Simulation summary

## Ni3CuSi4 (Pm)
DFT-r2SCAN results
density ρ: 5.96 g/cc
energy above the convex hull of competing phases: 75 meV/atom
cohesion energy: 4.87 eV atom⁻¹
DOS at EF: 0.29 per eV per atom

## Cs2(NO3)(N3) (Pmc21)
r2SCAN+rVV10 results
V/N: 18.6 Å3/atom

## Lu2CrTh3O12 (P-42m)
DFT-HSE06 results
calculated minimum vertical gap between the valence and conduction bands: 3.53 eV

## Ba5Hf4S13 (I4/mmm)
HSEsol results
remark: without LO-TO splitting
highest Γ-point phonon frequency: 429 cm-1

## CdTaS2 (P63/mmc)
rev-vdW-DF2 results
magnetic moment per atom: 0.00 μ_B/atom

## LiAlSi7As2 (P3m1)
DFT-r2SCAN results
calculated bandgap: 0.15 eV

## MnSe (P63/mmc)
DFT-HSE06 results
maximum local moment m_max: 4.42 μ_B
net magnetization: 0.00 T
magnetic energy difference ΔE = E_other − EFM (lowest-energy other order): -70 meV per magnetic atom

## Nd2BiTe4 (011) (Imma)
r2SCAN+rVV10 results
surface energy per unit area: 0.40 J/m²